crystal; symmetry; system; functional; result
GeSi8As7; P2/m; temperature: 300; DFT (r2SCAN); "phonon thermal conductivity κph in the direction where it is highest, from the Boltzmann equation with r2SCAN at 300 K 49.12 W m⁻¹ K⁻¹; κL (avg., isotopically pure, 300 K, r2SCAN-BTE) 24.09 W m⁻¹ K⁻¹; 4ph scattering rate Γ_4ph normalised by the total rate for heat-carrying modes at 300 K (BTE with r2SCAN force constants) 6.2 %; phonon mean-free-path at a normalised accumulated thermal conductivity of 0.5 at 300 K (Peierls–Boltzmann equation, r²SCAN) 218.3 nm; κ_lat along the a axis at 300 K from the phonon Boltzmann equation in r2SCAN 18.26 W m⁻¹ K⁻¹; lattice contribution to the thermal conductivity along b at 300 K (Boltzmann transport, r2SCAN meta-GGA) 49.12 W m⁻¹ K⁻¹"
ThRhPd2; P4/mmm; -; r2SCAN+rVV10; ΔEf -0.91 eV/atom
La3Rh9SiB5; P-62m; spin-orbit: if heavy; anisotropic Eliashberg theory in r2SCAN; anisotropic Eliashberg Tc (r2SCAN, with any spin-orbit correction) 4.4 K
CuMoO4; P2_1/c; temperature: 300; Boltzmann equation in PET-MAD, on a structure that the potential relaxed and DFT didn't; mean relative phonon linewidth at 300 K (BTE, machine-learning potential) 10.12 %
Fe2TiO5; Cmc2_1; -; r2SCAN+U; "modulus of rigidity 74 GPa; E-modulus 195 GPa"
ScNb2N2H(01-12); P-3m1; -; DFT (r2SCAN); vacuum work function 2.94 eV
ordered PtTe0.25Se0.75; P3m1; -; vdW-DF3-opt2; ΔEf -0.26 eV/atom
GaAlP2; P-4m2; -; DFT (r2SCAN); "modulus of rigidity 54 GPa; E-modulus 136 GPa"